Calculated properties

| Formula | Symmetry | Theory | Remark | Magnetic moment [μB/atom] |
|---|---|---|---|---|
| Gd9BiO15 | P-1 | r²SCAN | the magnetic order is undecided | 0.00 |